Formula; Space group; Functional; Average distance from V to its 6 nearest neighbors [Å]
V3S2Se3Te; Cm; r2SCAN+D3(BJ); 2.480
niobium vanadium selenide (NbV₃Se₁₀); P1; DFT (PBEsol); 2.441